[r2SCAN molecular dynamics] fluorinated monoclinic HfO₂(1̄11) with 18.3 F per nm², after 2.3 exchanges per nm² of O for 2 F, one impact of a neutral 25 eV Ar atom, incident along the normal, on a line that passes 1.32 Å from F 1.0 Å above the top and 0.56 Å from Hf 0.5 Å below the top, slab at 0 K, depths below the host's highest atom, negative above it (remark: the total energy wasn't well conserved; one trajectory, not a mean): ΔPE at 1.2 fs = -0.02 eV, ΔPE at 7.1 fs = 0.10 eV, ΔPE at 13 fs = 1.11 eV, ΔPE at 19 fs = 3.97 eV, ΔPE at 26.9 fs = 6.06 eV, ΔPE at 32.9 fs = 11.26 eV